First-principles data

Compound & Space group & System & Method & Remark & IP [eV] & experimental value \\
\hline
MgZnSe2 & P3m1 & (11-20) surface, 6.1 Å film & GGA-PBE & - & 5.9 & - \\
c-Si(1 1 1) & - & hydrogen-terminated film, 9.4 Å thick & PW91 & - & 4.9 & - \\
Si₂N₂O(0 1 0) & Cmc2₁, no. 36 & 11.0-Å-thick slab & r²SCAN & - & 6.8 & - \\
Sn2Ge2P2IBr & - & sheet & LDA & doubtful & 5.7 & - \\
HfTiS₄ & P2/m, no. 10 & 2D slab, N = 2 layers & r2SCAN+D3(BJ) & - & 6.4 & - \\
BiSb3S3Te3 & - & neutral S vacancy (next to 2 Bi and 1 Sb) in a sheet, 20-atom cell & GGA-PBEsol & doubtful & 4.9 & - \\
SiSn(0 1 0) & Cm, no. 8 & hydrogen-terminated film, 8.4 Å thick & GGA-PBE & - & 4.6 & - \\
GeSb₂STe₃ & R3m, no. 160 & 2D slab, 1-layer & r2SCAN+rVV10 & doubtful & 4.5 & - \\
La₄Y₂O₉(1 0 0) & C2/m, no. 12 & 13.5-Å-thick slab & WC & - & 3.3 & - \\
Cs₂TiCl₃Br₃(112̄0) & R3m, no. 160 & 3.7-Å-thick slab & HSE & - & 7.3 & - \\
HfSiC₂(112̄0) & R3m, no. 160 & 8.2-Å-thick slab & HSE06@PBE & - & 4.2 & - \\
AlB₂N₃(1 0 0) & I4̄m2, no. 119 & 8.1-Å-thick slab & r²SCAN & - & 5.6 & - \\
Pb₂SnS₂Te(112̄0) & P3m1, no. 156 & 8.7-Å-thick slab & GGA-PBEsol & - & 4.3 & - \\
WS₂ & - & 2D slab, at an in-plane biaxial strain of -2% & GGA-PBE & - & 5.6 & - \\
AlN & - & slab cut parallel to the (112̄0) plane, approx. thickness 11 Å, Ga instead of the outermost Al & GGA-PBEsol & - & 6.1 & - \\
ScGaN₂(112̄0) & P3m1, no. 156 & 8.4-Å-thick slab & r²SCAN & - & 4.5 & - \\
HfSi2C3 & Cmc21 & (110) surface, 14.9 Å film & HSEsol & - & 4.1 & - \\
Sn₂SeTe & P2₁/m, no. 11 & 2D slab, N = 2 layers & LDA & - & 4.6 & - \\
Al4AsSb3 & R3m & (11-20) surface, 6.4 Å film & PBE+D3(BJ) & - & 5.0 & - \\
InTe & R3m, no. 160 & 2D slab, 1-layer & PBE0@PBE & - & 6.2 & - \\
SnSiO₄(0 1 0) & Cmmm, no. 65 & 9.8-Å-thick slab & GGA-PBE & - & 7.0 & - \\
tetragonal ZrO₂(1 0 0) & - & 9.0-Å-thick slab & HSE06@PBE & - & 6.3 & - \\
GaBO₂S(0 1 0) & Ima2, no. 46 & 13.5-Å-thick slab & HSE06@PBE & - & 7.0 & - \\
BiInS₃(0 1 0) & P2₁/m, no. 11 & 3.9-Å-thick slab & optB88-vdW & - & 5.9 & - \\
3C-SiC & F-43m & (110) surface, 6.2 Å film, hydrogen-capped & LDA & - & 5.3 & - \\
4H-SnS₂ & - & 2D slab, N = 4 layers & PBE+D3(BJ) & doubtful & 6.6 & SnS2 (P-3m1): ionisation energy = 6.54 eV \\
ScGa₂Al₃N₆(0 1 0) & C2/m, no. 12 & 13.4-Å-thick slab & r²SCAN & - & 5.1 & - \\
Al₂Si₂O₇ & - & slab cut parallel to the (001) plane, ~9 Å thick, indexed on the ordered crystal's axes, outermost Al replaced by Ga & PW91 & - & 6.8 & - \\
Mo2S3Se & - & sheet & HSE & doubtful & 6.0 & - \\
Al3Ga5Te4Se2S2 & - & sheet & GGA-PBEsol & doubtful & 5.7 & - \\
Na₃Cl₂I(112̄0) & P3̄m1, no. 164 & 8.5-Å-thick slab & GGA-PBE & - & 5.7 & - \\
GaAlN₂(0 1 0) & Pmc2₁, no. 26 & 5.4-Å-thick slab & PBE0@PBE & - & 7.0 & - \\